We ran DFT (PBE) on L10 CrPt in P4/mmm and found that its calculated density is 14.43 g/cc, its energy above the convex hull of competing phases is -131 meV/atom, its cohesive energy Ec is 5.16 eV/atom and its density of states at the Fermi energy is 0.55 per eV per atom. When CaRu3As2 in P6/mmm is calculated with r2SCAN+rVV10, the calculated density is 8.08 g/cc, the cohesive energy Ec is 5.10 eV/atom and the density of states at the Fermi energy is 0.611 per eV per atom. When Na4CrSe2Br3 in P63/mmc is calculated with r2SCAN+rVV10, the calculated density is 3.91 g/cc, the energy above the convex hull of competing phases is 37 meV/atom and the cohesive energy Ec is 3.30 eV/atom. We ran DFT (r2SCAN) on Ca2TiF6 in Immm and found that its calculated density is 3.52 g/cc and its cohesive energy Ec is 5.46 eV/atom. We ran r2SCAN+U on Cr2O5 in C2/c and found that its calculated density is 3.49 g/cc, its energy above the convex hull of competing phases is 54 meV/atom and its density of states at the Fermi energy is 0.05 per eV per atom. When Ca2CrCl6 in P-1 is calculated with r2SCAN+rVV10, the calculated density is 2.63 g/cc, the energy above the convex hull of competing phases is 23 meV/atom and the cohesive energy Ec is 4.11 eV/atom. When HfOsB in Pnma is calculated with DFT (PBE), the calculated density is 15.60 g/cc, the energy above the convex hull of competing phases is 186 meV/atom, the cohesive energy Ec is 7.56 eV/atom and the density of states at the Fermi energy is 0.20 per eV per atom. We ran r2SCAN+D3 on Zr2SBr2 in R-3m and found that its calculated density is 5.40 g/cc and its density of states at the Fermi energy is 0.302 per eV per atom. When calcium ferrate(IV) in Im-3 is calculated with DFT (PBEsol), the calculated density is 4.69 g/cc and the density of states at the Fermi energy is 0.27 per eV per atom. We ran r2SCAN+rVV10 on ordered AgTe0.5S1.5 in Cmc21 and found that its calculated density is 5.24 g/cc, its energy above the convex hull of competing phases is 11 meV/atom and its cohesive energy Ec is 3.09 eV/atom. When CrOs in Pm-3m is calculated with DFT (r2SCAN), the calculated density is 14.95 g/cc, the energy above the convex hull of competing phases is 212 meV/atom, the cohesive energy Ec is 5.59 eV/atom and the density of states at the Fermi energy is 1.11 per eV per atom. We ran DFT (r2SCAN) on rhombohedral chromium sesquisulfide and found that its calculated density is 3.86 g/cc and its cohesive energy Ec is 4.21 eV/atom. Experimentally, it has a density of 3.77 g/cm³ (rhombohedral). Experimentally, Cr2S3 (phase not stated) has a cohesive energy of 4.05 eV per atom (heats of formation).